Computed values

Formula & System & Functional & Remark & Dissociation energy at 0 K [eV] \\
\hline
the gas-phase dissociation Ru(NH2)(hfac)(CO)2⁺ → Ru(NH2)(CO)2⁺ + hfac & hfac: hexafluoroacetylacetonato & ωB97M-V//ωB97X-D3(BJ) & not checked against measurements; a ground state's spin is unsure & 3.50 \\
gas-phase dissociation CoCp(CO)(CNMe)⁻ → CoCp(CO)⁻ + CNMe & CNMe: methyl isocyanide & ωB97M-V//ωB97X-D3(BJ) & not checked against measurements; the double hybrid and the other functionals disagree; spin-contaminated & 0.52 \\
gas-phase dissociation La(vinyl)3⁻ → La(vinyl)2⁻ + C2H3 & - & ωB97M-V//ωB97X-D3(BJ) & not checked against measurements & 3.15 \\
the gas-phase dissociation LaCl2(NEt2)⁺ → LaCl2⁺ + NEt2 & - & ωB97M-V//ωB97X-D3(BJ) & not checked against measurements & 2.27 \\